Simulation summary

Calculations on the reaction Mn(iPr-amd)2 → C16H33MnN4* + H* (by C-H scission; Mn(iPr-amd)2 = bis(N,N'-diisopropylacetamidinato)manganese) on bare Cu(111) surface (1.48 nm² supercell, gas pressure 10 Pa) with transition-state theory on rev-vdW-DF2//r²SCAN+rVV10 (remark: this method missed its lab check on sticking probabilities; assumes that the H is carried off; crowded by its periodic images; the adsorbed molecule has a nearly broken bond; with estimated vibrations) yield a base-10 logarithm of the per-site net rate in s⁻¹ at 150 °C, assuming no competing reactions of 2.1, a base-10 logarithm of the per-site net rate in s⁻¹ at 250 °C, assuming no competing reactions of 3.4, a base-10 logarithm of the per-site net rate in s⁻¹ at 350 °C, assuming no competing reactions of 2.4 and a base-10 logarithm of the per-site net rate in s⁻¹ at 450 °C, assuming no competing reactions of 1.7.